Computed values

compound & symmetry & system & functional & remark & result \\
\hline
scission of surface-bound C$_2$H$_5$ into surface-bound CH$_3$ and CH$_2$ on W(110) & - & - & optB88-vdW//rev-vdW-DF2 & the same calculation in rev-vdW-DF2 missed its lab check & energy barrier for the surface reaction from the adsorbed initial state 1.13 eV \\
amorphous In-Ga-O with In:Ga = 2:1 & - & O vacancy (charge +1; the missing O was bonded to 1 In and 2 Ga; nearest metals Ga at 2.0 Å, In at 2.1 Å, Ga at 2.6 Å, Ga at 2.9 Å and In at 3.6 Å) & HSE06 on r²SCAN geometries & not checked against measurements; a learned potential made the glass; the structure isn't a minimum in HSE06; it may ionize in a larger cell; this form is never the stable one in HSE06 & standard deviation σ of the entire In, Ga and H hyperfine pattern in ESR 269.4 mT; overall ESR hyperfine broadening from In, Ga and H nuclei (standard deviation σ, single dominant nucleus excluded) 65.4 mT; spin PR (fraction of the ~180-atom supercell) 0.066 \\
interstitial C near the interface of SiO2 on the polar faces of 4H-SiC & - & 6.1 Å into the 4H-SiC from interface 2, the C face, (000-1), of 4H-SiC against SiO2, bonded to 1 C + 2 Si at charge +2, bonded to 4 Si at charge -2 & TASK & one site in one model; the same calculation in HSE06 missed its lab check & Fermi level above the 4H-SiC VBM at which charge states +1 and 0 have equal formation energy 1.37 eV \\
gas-phase reaction Al(CH3)2Cp → Al(CH3) + cyclo[CH(CH3)CHCHCHCH] & - & - & CCSD(T)//PBE0-D3(BJ) & the same calculation in ωB97M-V missed its lab check on main-group barriers & activation enthalpy ΔH‡ at 298 K, one step 309.8 kJ mol⁻¹ \\
bare C54-TiSi2(001) & - & surface Ti atom (bonded to 8 Si, and to N of the adsorbate; 0.2 Å above the adsorbate-free surface's top heavy atom; one of 3 alike) beside reacted Ta(NMe2)5 (split into C8H24N4Ta (on Si and Ti) and C2H6N (on Ti)), coverage 0.64 per nm² & PBEsol ΔSCF on r²SCAN+rVV10 geometries & its lab check passed, but had no case like this; the thin slab distorts; the surface is metastable, as it has a lower form; other products may be lower & ΔE$_B$(Ti 2p3/2) relative to the substrate line 0.81 eV \\
O$_3$(ads) on a-HfO$_2$, OH site density 6.7 /nm² & - & intact molecule, surface coverage 0.84 nm^-2 & HSE06-D3//r²SCAN+rVV10 & not checked against measurements; the gap nearly closes, so it's sensitive to the cell and method; one small patch, and a learned potential made the glass & adsorption energy (negative if bound) -0.28 eV \\
low-k organosilicate glass (SiCOH) with a 2:3 CH3:Si ratio (Si$_{27}$C$_{18}$O$_{45}$H$_{54}$ supercell) & - & reaction Si-CH3 + H2S → Si-SH + CH4 of one molecule with one Si-CH3 bond, 1.83 Å bond selected for a low-energy activated complex, first shell of 3 O and 1 C for the attacked Si, 3 H and 1 Si for the leaving C, Si–C–neighbor angles 111°, 111°, 111° & transition-state theory on r²SCAN+rVV10 & not checked against measurements; the glass is a bond-switching model; no tunnelling or back reaction & lg A at 900 °C (prefactor A in s⁻¹, incl. ZPVE contribution) 12.0 \\
SrAu$_2$Ge$_2$ & #139 & crystal structure from r2SCAN & r²SCAN & - & Fermi velocity averaged over the Fermi surface 9.81 ×10⁵ m/s \\
NO adsorbed on Al/Rh-terminated RhAl(110) & - & - & detailed balance with unit sticking on r²SCAN+rVV10//rev-vdW-DF2 & the same calculation in rev-vdW-DF2 missed its lab check on binding energies & log10(k$_d$/s⁻¹) for desorption at 200 °C -0.7; log10(k$_d$/s⁻¹) for desorption at 300 °C 2.2; log10(k$_d$/s⁻¹) for desorption at 400 °C 4.3 \\
amorphous Al2O3 with 7.2 OH per nm² & - & reaction [C4H11O3Si]* + Mo(CO)6 → [C4H11O3Si]Mo(CO)5* + CO at a full inhibitor layer of butyltrihydroxysilane (bound by Si(nBu)(OH)3 + OH* → SiC4H11O3* + H2O; 3.6 per nm²), less one molecule per cell,, 1.11 nm² cell & r²SCAN+rVV10 & not checked against measurements; one patch of a glass that a learned potential made; the reference layer relaxed to a lower form; the slab has a lower form & transition-state energy referenced to the reactants at infinite separation 0.68 eV; activation energy from the adsorbed state 1.40 eV; E(adsorbed products) − E(separated reactants) 0.16 eV; overall reaction energy, separated reactants to separated products 0.34 eV \\
β-Si3N4(0001) with 6.0 OH and 6.0 NH per nm² & - & bis(cyclopentadienyl)ruthenium adsorbed, 1.50 nm² cell & transition-state theory on r²SCAN+rVV10 & not checked against measurements; the slab has a lower form & Arrhenius parameter E$_a$ of molecular desorption at 250 °C 0.56 eV; base-10 logarithm of the Arrhenius A factor for non-dissociative desorption in s⁻¹ at 250 °C 16.7; log10 of the rate constant for non-dissociative desorption in s⁻¹ at 150 °C 10.1; log10 of the rate constant for non-dissociative desorption in s⁻¹ at 250 °C 11.3; log10 of the rate constant for non-dissociative desorption in s⁻¹ at 350 °C 12.2; log10 of the rate constant for non-dissociative desorption in s⁻¹ at 450 °C 12.8 \\
the reaction CHCHCHCHCC* + O* → CCHCHCHCC* + OH* on Mo(111) & - & - & rev-vdW-DF2 & not checked against measurements & Δ$_r$E for separately adsorbed species -0.03 eV \\
a bilayer of WSSe (Se-W-S from the bottom) on MoSe2 in AbA CbC stacking & - & sites lettered from the bottom, anions in capitals, strained to a common lattice & HSE06 on r²SCAN+rVV10 geometries & not checked against measurements & E$_{VBM}$(Γ) − E$_{vac}$ (top side) -6.090 eV; layer 1 contribution to the VBM (layers counted from the bottom) 14 %; layer 2 contribution to the VBM (layers counted from the bottom) 86 %; CB edge position (0.55 of the way from the zone centre to K) vs. top vacuum level -4.332 eV; wavefunction weight on layer 1 from the bottom at the conduction band edge E$_c$ 87 %; wavefunction weight on layer 2 from the bottom at the conduction band edge E$_c$ 13 % \\
amorphous In-Ga-Zn oxide (In:Ga:Zn = 3:1:1) & - & O atom (bonded to 2 In and 2 Ga; 3.41 Å from the defect) at interstitial H (charge +1; as a hydroxyl; nearest metals Ga at 2.5 Å, Zn at 2.6 Å, In at 2.7 Å, In at 2.9 Å and In at 3.1 Å) & r²SCAN & such values missed their lab check; a learned potential made the glass & ¹⁷O NMR quadrupolar coupling parameter C_Q 1.17 MHz; EFG tensor asymmetry 0.65 \\
Ti:HfO$_2$ in the non-polar Pbcn phase, 37.5% Ti on cation sites & - & 0 GPa, Hf$_{20}$Ti$_{12}$O$_{64}$ quasirandom supercell, single configuration & LDA & not checked against measurements & total energy difference with respect to the monoclinic polymorph 96.1 meV per formula unit \\
Al$_{0.83}$Sc$_{0.17}$N (wurtzite), Gd content 16.7% of cation sites & - & 0 GPa, Al$_{32}$Sc$_8$Gd$_8$N$_{48}$ quasirandom supercell, single configuration & r²SCAN+rVV10 & the same calculation in HSE06 missed its lab check; 4f levels left out & theoretical band gap E$_g$ (counting any defect levels) 3.31 eV \\